{"compound": "Ni–Sr pair (neutral atoms, isolated)", "system": "head-on impact, CM-frame energies, lowest electronic state obtained", "method": "scalar-relativistic MP2", "remark": "not checked against measurements", "minimum internuclear distance at a collision energy of 100 eV [Å]": 1.007, "minimum internuclear distance at a collision energy of 300 eV [Å]": 0.800, "minimum internuclear distance at a collision energy of 1000 eV [Å]": 0.593, "minimum internuclear distance at a collision energy of 3000 eV [Å]": 0.4123}
{"compound": "Nb–Mo pair (neutral atoms, isolated)", "system": "head-on impact, CM-frame energies, lowest electronic state obtained", "method": "scalar-relativistic MP2", "remark": "not checked against measurements; far from CCSD(T), as second order isn't enough", "minimum internuclear distance at a collision energy of 30 eV [Å]": 1.306}
{"compound": "P–Ti pair (neutral atoms, isolated)", "system": "head-on impact, CM-frame energies, lowest electronic state obtained", "method": "scalar-relativistic CCSD(T)", "remark": "not checked against measurements", "minimum internuclear distance at a collision energy of 10 eV [Å]": 1.417, "minimum internuclear distance at a collision energy of 30 eV [Å]": 1.185, "minimum internuclear distance at a collision energy of 100 eV [Å]": 0.928, "minimum internuclear distance at a collision energy of 300 eV [Å]": 0.689, "minimum internuclear distance at a collision energy of 1000 eV [Å]": 0.4471, "minimum internuclear distance at a collision energy of 3000 eV [Å]": 0.292}
{"compound": "He–Rh pair (neutral atoms, isolated)", "system": "head-on impact, CM-frame energies, lowest electronic state obtained", "method": "scalar-relativistic Hartree-Fock", "remark": "not checked against measurements", "minimum internuclear distance at a collision energy of 1 eV [Å]": 1.721, "minimum internuclear distance at a collision energy of 3 eV [Å]": 1.413, "minimum internuclear distance at a collision energy of 10 eV [Å]": 1.112, "minimum internuclear distance at a collision energy of 30 eV [Å]": 0.868, "minimum internuclear distance at a collision energy of 100 eV [Å]": 0.626, "minimum internuclear distance at a collision energy of 300 eV [Å]": 0.4415}
{"compound": "Cl–Tl pair (neutral atoms, isolated)", "system": "head-on impact, CM-frame energies, lowest electronic state obtained", "method": "scalar-relativistic CCSD(T)", "remark": "not checked against measurements", "minimum internuclear distance at a collision energy of 300 eV [Å]": 0.859, "minimum internuclear distance at a collision energy of 1000 eV [Å]": 0.620}
{"compound": "In–W pair (neutral atoms, isolated)", "system": "head-on impact, CM-frame energies, lowest electronic state obtained", "method": "scalar-relativistic ωB97M-V", "remark": "not checked against measurements", "minimum internuclear distance at a collision energy of 300 eV [Å]": 0.979, "minimum internuclear distance at a collision energy of 1000 eV [Å]": 0.738, "minimum internuclear distance at a collision energy of 3000 eV [Å]": 0.543}
{"compound": "Rb–Au pair (neutral atoms, isolated)", "system": "head-on impact, CM-frame energies, lowest electronic state obtained", "method": "scalar-relativistic PBE0", "remark": "not checked against measurements", "minimum internuclear distance at a collision energy of 1000 eV [Å]": 0.713, "minimum internuclear distance at a collision energy of 3000 eV [Å]": 0.520}
{"compound": "Be–Mo pair (neutral atoms, isolated)", "system": "head-on impact, CM-frame energies, lowest electronic state obtained", "method": "scalar-relativistic PBE0", "remark": "not checked against measurements", "minimum internuclear distance at a collision energy of 1 eV [Å]": 1.791, "minimum internuclear distance at a collision energy of 3 eV [Å]": 1.584, "minimum internuclear distance at a collision energy of 10 eV [Å]": 1.276, "minimum internuclear distance at a collision energy of 30 eV [Å]": 1.012, "minimum internuclear distance at a collision energy of 100 eV [Å]": 0.763, "minimum internuclear distance at a collision energy of 300 eV [Å]": 0.544}
{"compound": "C–Mn pair (neutral atoms, isolated)", "system": "head-on impact, CM-frame energies, lowest electronic state obtained", "method": "scalar-relativistic CCSD(T)", "remark": "not checked against measurements", "minimum internuclear distance at a collision energy of 1000 eV [Å]": 0.3328, "minimum internuclear distance at a collision energy of 3000 eV [Å]": 0.2055}
{"compound": "neutral Nb atom interacting with a second neutral Nb atom in vacuum", "system": "head-on impact, CM-frame energies, lowest electronic state obtained", "method": "scalar-relativistic LDA", "remark": "not checked against measurements", "minimum internuclear distance at a collision energy of 1 eV [Å]": 1.577, "minimum internuclear distance at a collision energy of 3 eV [Å]": 1.543, "minimum internuclear distance at a collision energy of 10 eV [Å]": 1.456, "minimum internuclear distance at a collision energy of 30 eV [Å]": 1.317, "minimum internuclear distance at a collision energy of 100 eV [Å]": 1.109, "minimum internuclear distance at a collision energy of 300 eV [Å]": 0.899}
{"compound": "Mo–Sn pair (neutral atoms, isolated)", "system": "head-on impact, CM-frame energies, lowest electronic state obtained", "method": "scalar-relativistic PBE0", "remark": "not checked against measurements", "minimum internuclear distance at a collision energy of 1000 eV [Å]": 0.702, "minimum internuclear distance at a collision energy of 3000 eV [Å]": 0.501}
{"compound": "Cd–Te pair (neutral atoms, isolated)", "system": "head-on impact, CM-frame energies, lowest electronic state obtained", "method": "scalar-relativistic CCSD(T)", "remark": "not checked against measurements", "minimum internuclear distance at a collision energy of 1 eV [Å]": 2.121, "minimum internuclear distance at a collision energy of 3 eV [Å]": 1.981, "minimum internuclear distance at a collision energy of 10 eV [Å]": 1.756, "minimum internuclear distance at a collision energy of 30 eV [Å]": 1.511, "minimum internuclear distance at a collision energy of 100 eV [Å]": 1.234}
{"compound": "Ag–Te pair (neutral atoms, isolated)", "system": "head-on impact, CM-frame energies, lowest electronic state obtained", "method": "scalar-relativistic LDA", "remark": "not checked against measurements", "minimum internuclear distance at a collision energy of 1 eV [Å]": 1.931, "minimum internuclear distance at a collision energy of 3 eV [Å]": 1.852, "minimum internuclear distance at a collision energy of 10 eV [Å]": 1.688, "minimum internuclear distance at a collision energy of 30 eV [Å]": 1.479, "minimum internuclear distance at a collision energy of 100 eV [Å]": 1.221, "minimum internuclear distance at a collision energy of 300 eV [Å]": 0.979}
{"compound": "Cl–K pair (neutral atoms, isolated)", "system": "head-on impact, CM-frame energies, lowest electronic state obtained", "method": "scalar-relativistic r²SCAN", "remark": "not checked against measurements", "minimum internuclear distance at a collision energy of 1000 eV [Å]": 0.4531, "minimum internuclear distance at a collision energy of 3000 eV [Å]": 0.2926}
{"compound": "an isolated pair of neutral Pd and Xe atoms", "system": "lowest electronic state found, head-on collision, by centre-of-mass energy", "method": "scalar-relativistic ωB97M-V", "remark": "not checked against measurements", "minimum internuclear distance at a collision energy of 1000 eV [Å]": 0.725, "minimum internuclear distance at a collision energy of 3000 eV [Å]": 0.523}
{"compound": "Li–Pb pair (neutral atoms, isolated)", "system": "head-on impact, CM-frame energies, lowest electronic state obtained", "method": "scalar-relativistic PBE0", "remark": "not checked against measurements", "minimum internuclear distance at a collision energy of 300 eV [Å]": 0.566, "minimum internuclear distance at a collision energy of 1000 eV [Å]": 0.3669, "minimum internuclear distance at a collision energy of 3000 eV [Å]": 0.2284}
{"compound": "Sr–Os pair (neutral atoms, isolated)", "system": "head-on impact, CM-frame energies, lowest electronic state obtained", "method": "scalar-relativistic LDA", "remark": "not checked against measurements; lacks spin-orbit coupling, which matters here", "minimum internuclear distance at a collision energy of 1 eV [Å]": 1.815, "minimum internuclear distance at a collision energy of 3 eV [Å]": 1.736, "minimum internuclear distance at a collision energy of 10 eV [Å]": 1.584, "minimum internuclear distance at a collision energy of 30 eV [Å]": 1.401, "minimum internuclear distance at a collision energy of 100 eV [Å]": 1.164}
{"compound": "neutral Mo atom interacting with a second neutral Mo atom in vacuum", "system": "head-on impact, CM-frame energies, lowest electronic state obtained", "method": "scalar-relativistic r²SCAN", "remark": "not checked against measurements", "minimum internuclear distance at a collision energy of 1 eV [Å]": 1.644, "minimum internuclear distance at a collision energy of 3 eV [Å]": 1.587, "minimum internuclear distance at a collision energy of 10 eV [Å]": 1.474, "minimum internuclear distance at a collision energy of 30 eV [Å]": 1.320, "minimum internuclear distance at a collision energy of 100 eV [Å]": 1.108, "minimum internuclear distance at a collision energy of 300 eV [Å]": 0.902}
{"compound": "Rh–Tl pair (neutral atoms, isolated)", "system": "head-on impact, CM-frame energies, lowest electronic state obtained", "method": "scalar-relativistic r²SCAN", "remark": "not checked against measurements; lacks spin-orbit coupling, which matters here", "minimum internuclear distance at a collision energy of 1 eV [Å]": 2.015, "minimum internuclear distance at a collision energy of 3 eV [Å]": 1.920, "minimum internuclear distance at a collision energy of 10 eV [Å]": 1.741, "minimum internuclear distance at a collision energy of 30 eV [Å]": 1.525, "minimum internuclear distance at a collision energy of 100 eV [Å]": 1.253}
{"compound": "Br–Hg pair (neutral atoms, isolated)", "system": "head-on impact, CM-frame energies, lowest electronic state obtained", "method": "scalar-relativistic Hartree-Fock", "remark": "not checked against measurements", "minimum internuclear distance at a collision energy of 1000 eV [Å]": 0.706, "minimum internuclear distance at a collision energy of 3000 eV [Å]": 0.516}
{"compound": "Ne–Ge pair (neutral atoms, isolated)", "system": "head-on impact, CM-frame energies, lowest electronic state obtained", "method": "scalar-relativistic ωB97M-V", "remark": "not checked against measurements", "minimum internuclear distance at a collision energy of 1 eV [Å]": 1.916, "minimum internuclear distance at a collision energy of 3 eV [Å]": 1.634, "minimum internuclear distance at a collision energy of 10 eV [Å]": 1.341, "minimum internuclear distance at a collision energy of 30 eV [Å]": 1.101, "minimum internuclear distance at a collision energy of 100 eV [Å]": 0.863, "minimum internuclear distance at a collision energy of 300 eV [Å]": 0.644}
{"compound": "Li–I pair (neutral atoms, isolated)", "system": "head-on impact, CM-frame energies, lowest electronic state obtained", "method": "scalar-relativistic LDA", "remark": "not checked against measurements", "minimum internuclear distance at a collision energy of 1000 eV [Å]": 0.339, "minimum internuclear distance at a collision energy of 3000 eV [Å]": 0.2059}
{"compound": "Fe–Rh pair (neutral atoms, isolated)", "system": "head-on impact, CM-frame energies, lowest electronic state obtained", "method": "scalar-relativistic MP2", "remark": "not checked against measurements; less sure, as one determinant describes the pair poorly; far from CCSD(T), as second order isn't enough", "minimum internuclear distance at a collision energy of 1 eV [Å]": 1.593, "minimum internuclear distance at a collision energy of 3 eV [Å]": 1.551}
{"compound": "Ru–Ba pair (neutral atoms, isolated)", "system": "head-on impact, CM-frame energies, lowest electronic state obtained", "method": "scalar-relativistic PBE0", "remark": "not checked against measurements", "minimum internuclear distance at a collision energy of 1000 eV [Å]": 0.717, "minimum internuclear distance at a collision energy of 3000 eV [Å]": 0.519}
{"compound": "P–Bi pair (neutral atoms, isolated)", "system": "head-on impact, CM-frame energies, lowest electronic state obtained", "method": "scalar-relativistic MP2", "remark": "not checked against measurements", "minimum internuclear distance at a collision energy of 300 eV [Å]": 0.853, "minimum internuclear distance at a collision energy of 1000 eV [Å]": 0.609}
{"compound": "Ni–Lu pair (neutral atoms, isolated)", "system": "head-on impact, CM-frame energies, lowest electronic state obtained", "method": "scalar-relativistic MP2", "remark": "not checked against measurements; less sure, as one determinant describes the pair poorly; far from CCSD(T), as second order isn't enough", "minimum internuclear distance at a collision energy of 30 eV [Å]": 1.256}
{"compound": "Li–Si pair (neutral atoms, isolated)", "system": "head-on impact, CM-frame energies, lowest electronic state obtained", "method": "scalar-relativistic LDA", "remark": "not checked against measurements", "minimum internuclear distance at a collision energy of 1000 eV [Å]": 0.2047, "minimum internuclear distance at a collision energy of 3000 eV [Å]": 0.1072}
{"compound": "Na–As pair (neutral atoms, isolated)", "system": "head-on impact, CM-frame energies, lowest electronic state obtained", "method": "scalar-relativistic ωB97M-V", "remark": "not checked against measurements", "minimum internuclear distance at a collision energy of 1 eV [Å]": 1.987, "minimum internuclear distance at a collision energy of 3 eV [Å]": 1.798, "minimum internuclear distance at a collision energy of 10 eV [Å]": 1.467, "minimum internuclear distance at a collision energy of 30 eV [Å]": 1.159, "minimum internuclear distance at a collision energy of 100 eV [Å]": 0.886, "minimum internuclear distance at a collision energy of 300 eV [Å]": 0.671}
{"compound": "Mo–In pair (neutral atoms, isolated)", "system": "head-on impact, CM-frame energies, lowest electronic state obtained", "method": "scalar-relativistic LDA", "remark": "not checked against measurements", "minimum internuclear distance at a collision energy of 1000 eV [Å]": 0.698, "minimum internuclear distance at a collision energy of 3000 eV [Å]": 0.4973}
{"compound": "an isolated pair of neutral Tl atoms", "system": "lowest electronic state found, head-on collision, by centre-of-mass energy", "method": "scalar-relativistic r²SCAN", "remark": "not checked against measurements; lacks spin-orbit coupling, which matters here", "minimum internuclear distance at a collision energy of 1 eV [Å]": 2.222, "minimum internuclear distance at a collision energy of 3 eV [Å]": 2.082, "minimum internuclear distance at a collision energy of 10 eV [Å]": 1.858, "minimum internuclear distance at a collision energy of 30 eV [Å]": 1.615, "minimum internuclear distance at a collision energy of 100 eV [Å]": 1.336}
{"compound": "Ne–Hf pair (neutral atoms, isolated)", "system": "head-on impact, CM-frame energies, lowest electronic state obtained", "method": "scalar-relativistic Hartree-Fock", "remark": "not checked against measurements; lacks spin-orbit coupling, which matters here", "minimum internuclear distance at a collision energy of 1 eV [Å]": 2.202, "minimum internuclear distance at a collision energy of 3 eV [Å]": 1.814, "minimum internuclear distance at a collision energy of 10 eV [Å]": 1.492, "minimum internuclear distance at a collision energy of 30 eV [Å]": 1.228, "minimum internuclear distance at a collision energy of 100 eV [Å]": 0.941, "minimum internuclear distance at a collision energy of 300 eV [Å]": 0.715}
{"compound": "B–Te pair (neutral atoms, isolated)", "system": "head-on impact, CM-frame energies, lowest electronic state obtained", "method": "scalar-relativistic Hartree-Fock", "remark": "not checked against measurements", "minimum internuclear distance at a collision energy of 1000 eV [Å]": 0.4073, "minimum internuclear distance at a collision energy of 3000 eV [Å]": 0.2564}